Q: What does r2SCAN+U give for Cs<sub>2</sub>MnSn<sub>3</sub>O<sub>8</sub> (space group R3m)?
A: The net magnetization is 0.00 μB/atom.

Task: estimate the r2SCAN meta-GGA result for NaBa3Nd3Si6O20 (space group Ama2).
Answer: formation energy -3.30 eV/atom

Q: What does r2SCAN meta-GGA give for Ba<sub>5</sub>Ir<sub>2</sub> (space group C2/c)?
A: The C<sub>44</sub> is 12.1 GPa, the C<sub>55</sub> is 11.7 GPa, the C<sub>66</sub> is 3.8 GPa, the C<sub>15</sub> is -0.6 GPa, the C<sub>25</sub> is -4.5 GPa and the C<sub>35</sub> is -4.2 GPa.

Q: What does r2SCAN meta-GGA give for Nb<sub>2</sub>Ni<sub>2</sub>Pt (space group P4/mbm)?
A: The D(E<sub>F</sub>) with spin-orbit interaction is 0.69 per eV per atom and the atomization energy per atom with SOC is 5.80 eV/atom.